formula; space group; system; functional; remark; result
rhombohedral B4N3P; R-3m; 2D form, 1 layer; DFT-r2SCAN; doubtful; ionization potential 6.04 eV
rhombohedral Sn2RbKO3; R-3m; neutral V_K, 28-atom cell, from the pure elements; DFT-PBE; doubtful: it includes the strain energy of another functional's geometry; formation energy 2.45 eV
AuCu3-type Sn3Y(111) surface; -; 10.7 Å film; DFT-r2SCAN; doubtful; density of states within about 0.2 eV of the Fermi level 0.470 states/eV per atom
Zr3Ga2; P4/mbm; (100) surface, 10.9 Å film; DFT (LDA); -; density of states within about 0.2 eV of the Fermi level 1.273 states/eV per atom
cubic cesium tellurium chloride (Cs2TeCl6); Fm-3m; (111) surface, 11.6 Å film; DFT-PBE; -; ionization potential 5.93 eV
tetragonal Nb2Ca5SrO8; I4/mmm; -; SevenNet-l3i5 (machine-learned potential); -; formation energy -2.30 eV/atom
tetragonal Bi2Cu; I4/mcm; Pt_Cu, 1 in 8; DFT-PBEsol; -; "lattice constant a 7.101 Å; lattice constant c 5.574 Å; mean distance from the doped site to its 10 nearest neighbours 2.962 Å; change in volume per atom 0.239 %"
orthorhombic copper germanium selenide(010) surface; Imm2; 5.9 Å film; DFT-r2SCAN; -; density of states within about 0.2 eV of the Fermi level 0.202 states/eV per atom
orthorhombic Al2GaInN4; P2221; neutral V_Al (site 2 of 2), 32-atom cell, from the pure elements; PBE+D4; doubtful: it includes the strain energy of another functional's geometry; formation energy 9.07 eV
rhombohedral AsSbSeTe2; R3m; -; DFT-r2SCAN; doubtful: it includes the strain energy of another functional's geometry; formation energy -0.09 eV/atom
monoclinic Cu3Pt(010) surface; C2/m; 8.1 Å film; DFT-PBEsol; -; surface energy 2.03 J/m2
orthorhombic Nb3CN2(001) surface; Immm; 14.1 Å film; DFT-PBEsol; -; calculated band gap 0.00 eV